LAK on r²SCAN geometries run on a-InZnO (In:Zn = 1:3), Zn atom (bonded to 4 O at 1.92 to 2.07 Å), melt-quench model no. 6, without defects (remark: such values missed their lab check; a learned potential made the glass) finished: electric quadrupole interaction constant C_Q(⁶⁷Zn) = -22.8 MHz
PBEsol ΔSCF on r²SCAN+rVV10 geometries run on fluorinated (001)-oriented m-HfO2 slab with 7.6 bridge-bonded F atoms per nm², B atom (bonded to 3 Cl, and to O of the surface) of intact adsorbed BCl3, areal coverage of 0.95 per square nanometer (remark: not checked against measurements; one of several forms of this termination; the surface is metastable, as it has a lower form; partly dissociated, with a bond stretched by over 18%) finished: B 1s CLS relative to B coordinated to 3 Cl in an isolated BCl3 molecule = -1.79 eV